Task: estimate the DFT (r2SCAN) result for a neutral Rb-on-K antisite in RbKCd2As2 (space group P4mm) (24-atom cell, from the pure elements).
Answer: defect formation energy 0.04 eV

Task: estimate the r²SCAN+D3(BJ)-ATM result for the neutral B_i defect in tetragonal Nb3Pd2 intermetallic (space group I4/mmm) (25-atom cell, Pd-rich).
Answer: defect formation energy 0.61 eV

Q: What does PET-OMat-S (machine-learned potential) give for the neutral Va_Ir defect (site 1 of 4) in tetragonal ScHf2Ir9 intermetallic (space group P4/mmm) (24-atom cell, from the pure elements)?
A: The defect formation energy is 2.37 eV.

Task: estimate the SevenNet-l3i5 (machine-learned potential) result for the neutral Va_Mg defect (next to 1 Ag, 4 Au, 6 Mg and 3 Rh) in rhombohedral Mg4RhAu2Ag intermetallic (space group R-3m) (32-atom cell, from the pure elements).
Answer: defect formation energy 1.09 eV

Q: What does DFT (r2SCAN) give for the neutral Al_In defect (site 2 of 3) in monoclinic indium gallium aluminum antimonide (In3Ga4AlSb8) (space group Cm) (48-atom cell, from the pure elements)?
A: The defect formation energy is -0.16 eV.

Task: estimate the r²SCAN+D3(BJ)+SOC result for a neutral Sb vacancy (site 4 of 4) in InGa6As3Sb4 (space group Imm2) (28-atom cell, from the pure elements) (remark: doubtful: it includes the strain energy of another functional's geometry).
Answer: defect formation energy 3.28 eV

Task: estimate the DFT-PBEsol result for the neutral Ba_i defect in tetragonal Ba2PtZn3Ga4 intermetallic (space group P-4m2) (30-atom cell, from the pure elements) (remark: doubtful).
Answer: defect formation energy 2.77 eV

Task: estimate the hybrid DFT (HSE06) result for the neutral Li_i defect in monoclinic Ga2HgS2Se2 (space group C2) (35-atom cell, from the pure elements) (remark: doubtful: it includes the strain energy of another functional's geometry).
Answer: defect formation energy -0.71 eV

Task: estimate the vdW-DF-C09 result for the neutral Va_Ca defect (13-fold site) in rhombohedral Ca2Pd3Sn2 intermetallic (space group R3m) (28-atom cell, from the pure elements) (remark: doubtful: it includes the strain energy of another functional's geometry).
Answer: defect formation energy 2.14 eV

Task: estimate the DFT-PBEsol result for the neutral Va_As defect (next to 3 Ga and 1 In) in trigonal As2Ga3InN2 (space group P3m1) (32-atom cell, from the pure elements) (remark: doubtful).
Answer: defect formation energy -0.51 eV

Task: estimate the BEEF-vdW result for the neutral Va_Cr defect (site 1 of 3) in trigonal chromium hafnium titanium nitride (Cr3HfTi2N6) (space group P3m1) (48-atom cell, from the pure elements) (remark: doubtful: it includes the strain energy of another functional's geometry).
Answer: defect formation energy 0.60 eV

Task: estimate the DFT-PBEsol result for a neutral Hf-on-In antisite in Hf4ZnInN2 (space group P-6m2) (32-atom cell, from the pure elements).
Answer: defect formation energy 1.05 eV

Q: What does DFT (r2SCAN) give for the neutral Va_In defect (site 1 of 2) in rhombohedral thallium indium iodide (TlIn4I5) (space group R-3m) (30-atom cell, from the pure elements)?
A: The defect formation energy is 0.76 eV.

Q: What does MACE-MPA-0 (machine-learned potential) give for the neutral Va_Hf defect (next to 3 P) in trigonal AsBi2Hf4P (space group P-3m1) (32-atom cell, from the pure elements)?
A: The defect formation energy is 1.69 eV.

Q: What does DFT-PBEsol give for the neutral Va_Sc defect (site 1 of 3) in hexagonal scandium phosphide (Sc7P3) (space group P6_3mc) (40-atom cell, Sc-rich)?
A: The defect formation energy is 2.57 eV.

Q: What does vdW-DF3-opt1 give for the neutral Rh_Ga defect (site 3 of 3) in tetragonal Sr2Rh3CuGa4 intermetallic (space group P-4m2) (30-atom cell, from the pure elements) (remark: doubtful: it includes the strain energy of another functional's geometry)?
A: The defect formation energy is 1.39 eV.